[HSE06 on r²SCAN geometries] amorphous In-Ga oxide (In:Ga = 3:1), In atom (bonded to 6 O at 2.18 to 2.36 Å), defect-free, quenched sample 8 (remark: such values missed their lab check, which had only other elements; a learned potential made the glass): nuclear quadrupole interaction constant C_Q(¹¹⁵In) = -142 MHz
[r²SCAN-D4//ωB97X-D3(BJ)] gaseous Al(OH2), name: aquaaluminium (remark: not checked against measurements; a structure keeps a stray imaginary mode; the neutral has a lower form; this method's vertical and adiabatic electronic energies are in an impossible order, so at least one is poor): adiabatic electron affinity (rearranged anion) = 2.84 eV
[binary-encounter-Bethe (BEB) theory on G0W0 levels//ωB97X-D3(BJ)] gaseous Ir(Me-amd)(CO)2, name: dicarbonyl(N,N'-dimethylacetamidinato)iridium (remark: not checked against measurements): 50 eV total electron ionisation (EI) cross-section = 27.0 Å², 70 eV total electron ionisation (EI) cross-section = 28.8 Å², 100 eV total electron ionisation (EI) cross-section = 28.3 Å², 200 eV total electron ionisation (EI) cross-section = 22.9 Å², 500 eV total electron ionisation (EI) cross-section = 13.7 Å², 1000 eV total electron ionisation (EI) cross-section = 8.38 Å²
[LAK on r²SCAN geometries] amorphous GaZnO_x (Ga/Zn = 5/1), O atom (bonded to 3 Ga; 3.19 Å from the defect) at an O vacancy (charge +2; the missing O was bonded to 3 Ga; nearest metals Ga at 1.9 Å, Ga at 2.6 Å, Ga at 2.8 Å, Ga at 3.0 Å and Ga at 3.0 Å) (remark: such values missed their lab check; a learned potential made the glass; includes a lasting rearrangement of the glass): ¹⁷O quadrupole coupling constant (C_Q) = 4.75 MHz
[r²SCAN ΔSCF on r²SCAN+rVV10 geometries] bare Co(0001), Hf atom (bonded to 4 F, and to 2 Co of the surface) of intact adsorbed HfF4, coverage 1.19 per nm² (remark: not checked against measurements; less sure for a transition metal in a compound): E_B(Hf 4f7/2) + Φ(adsorbate-free surface) − E_B(Hf 4f7/2 of Hf bonded to 4 F in gas-phase HfF₄) = -3.82 eV, initial-state Hf 4f7/2 binding energy shift (vs. Hf bound to 4 F in gaseous HfF₄, work function of the adsorbate-free surface added) = -0.47 eV, final-state (FS) term of the Hf 4f7/2 CLS (ref. Hf bound to 4 F in HfF₄ gas, adsorbate-free surface WF added) = -3.35 eV
[DFT (PBEsol)] pristine Ru(0001), band of the symmetric Ru-C stretch of CH3 bonded to three Ru (3 modes per cell) at the reacting site after the step AlMe2* → AlMe* + Me* (earlier: AlMe3 monomer dissociates at its bond to Me), simulation cell of 1.0 nm² (remark: not checked against measurements; one Me had left the Al atom beforehand, which the equation doesn't show; the product may have lower forms): integrated IR absorption intensity per cell, polarised along the surface normal = 0.3 km/mol
[HSE06 hybrid DFT] amorphous SiO₂ film on a β-Ga₂O₃(-201) substrate, Si atom (bonded to 4 O at 1.61 to 1.73 Å; 2.9 Å from the defect's centre; 0.3 Å into the amorphous SiO2 from the interface) at an O vacancy (charge +2; 1.3 Å into the amorphous SiO2 from the interface) in a stack (remark: one small model of the interface; includes a wider rearrangement of the stack; atoms move off their sites): ground-state IAO charge of Si = 1.81 e
[optB86b-vdW on r²SCAN geometries] trinickel silicide (Ni₃Si) [Pm-3m, cubic], In-on-Si substitution (In_Si), rich limits from the elemental reference phases or the onset of spontaneous vacancy formation, neglecting secondary compound phases (remark: not checked against measurements): In impurity formation energy in the Ni-rich limit, referenced to bulk In = 0.12 eV, In impurity formation energy in the Si-rich limit, referenced to bulk In = 1.93 eV
[r²SCAN-D4//ωB97X-D3(BJ)] gas-phase ligand exchange Pt(CH3)3Cp + AlCl3 → Pt(CH3)3Cl + AlCpCl2 (remark: not checked against measurements): relative enthalpy ΔH of the singlet TS in step 1 of 2 at 298 K (separated reactants as zero) = -25.1 kJ/mol
[r²SCAN+rVV10] phosphosilicate glass with one P to eight Si (modelled as Si32P4O74), reaction P=O + HCl → P(Cl)-OH of one molecule with one P=O bond, at one 1.45 Å bond picked for a low transition state and for a low product, with the attacked P bonded to 4 O, and the double bond's O to 1 P, before the molecule comes (remark: the glass is a bond-switching model): attacked-P Bader charge = 3.76 e, Bader atomic charge of O in the double bond = -1.44 e
[HSE06 on r²SCAN geometries] In-Ga-Zn oxide (amorphous, 2:3:1 metal atomic ratio), O atom (bonded to 3 Ga; to 2 Ga and 1 Zn without the defect; 3.19 Å from the defect) at an O vacancy holding two H (charge +2; as one H on metal and a hydroxyl; the missing O was bonded to 1 In and 2 Ga; nearest metals Ga at 1.9 Å, In at 1.9 Å, Ga at 3.1 Å, Ga at 3.2 Å and Ga at 3.6 Å) (remark: such values missed their lab check; a learned potential made the glass; includes a lasting rearrangement of the glass; the sign means little, as η is near 1): ¹⁷O quadrupole coupling constant (C_Q) = 4.07 MHz
[r2SCAN meta-GGA] IrO2 [P42/mnm], dissolved Au, rich limits set by the pure elements or spontaneous vacancies, ignoring other compounds (remark: not checked against measurements; this route is in doubt): equilibrium activation energy for diffusion by the interstitial mechanism, relative to its most stable site (Ir-rich limit) = 3.58 eV, equilibrium activation energy for diffusion by the interstitial mechanism, relative to its most stable site (O-rich limit) = 6.44 eV
[DFT (PBEsol)] Ba-substituted polar orthorhombic Hf₀.₅Zr₀.₅O₂ with Ba on 6.25% of cation sites and 3.12% of the O sites vacant to compensate it, ε = 0% (biaxial), (001) film, Hf₁₅Zr₁₅Ba₂O₆₂ SQS supercell, uniform P reversal, oxygen moving across the cation planes via a Pbcm structure (remark: not checked against measurements): energy barrier for polarization reversal = 128.0 meV per formula unit, E_reversed − E_initial (dopants fixed in place) = 0.1 meV per formula unit, P_s along c (ΔP/2) = 60.6 μC cm⁻²
[r2SCAN meta-GGA] Ru diffusion along the coincidence interface of Cu(111) with N-terminated WC-type TaN(0001), matched at 4:3 surface cells, rotated by 30°, TaN strained by -0.6% and -0.6% (remark: this method missed its lab check; an idealized interface): activation enthalpy of diffusion in the [-101] direction, including any defect formation enthalpy = 1.72 eV, activation enthalpy of diffusion in the [1-21] direction, including any defect formation enthalpy = 1.72 eV, change in diffusion activation energy from bulk to boundary (direction of lowest activation energy) = -0.67 eV, effective boundary activation energy with segregation, Q_gb + E_seg, minus the bulk activation energy (lowest-Q direction) = -0.92 eV
[LAK on r²SCAN geometries] In-Ga-Zn oxide (amorphous, 1:1:2 metal atomic ratio), O atom (bonded to 2 In and 2 Zn; 3.84 Å from the defect) at an O vacancy (charge 0; the missing O was bonded to 1 In, 1 Ga and 2 Zn; nearest metals Zn at 1.8 Å, In at 1.9 Å, Zn at 1.9 Å, Ga at 2.5 Å and Zn at 3.4 Å) (remark: such values missed their lab check; a learned potential made the glass): ¹⁷O quadrupole coupling constant (C_Q) = -1.20 MHz
[HSE06 hybrid DFT] zircon-type hafnium silicate, Ag-on-Hf substitution (Ag_Hf): highest stable charge q = 1 e, lower limit of the stable charge states = -3 e